Simulation summary

compound; case; theory; remark; result
Sb-doped wurtzite GaN with Sb on 16.7% of cation sites; 0 GPa, Ga40Sb8N48 quasirandom supercell, single configuration; HSE06; this method missed its lab check; theoretical band-gap energy (counting any defect levels) 0.85 eV
Si–O bond cleavage in Si(OSiH3)2(OH)-OSiH3 (a cluster model of SiO2) by aqueous NH2OH attacking through its O atom; with 3 extra explicit water molecules and 1 M etchant, via an associative route; LC-ωPBE-D3(BJ)/SMD//B3LYP-D4; this method missed its lab check; "effective activation Gibbs energy at 25 °C (maximum rise above the lowest preceding minimum, reactants included) 90.2 kJ/mol; log10 of the Eyring rate constant per bond (s⁻¹) at 25 °C and 1 M etchant -3.0"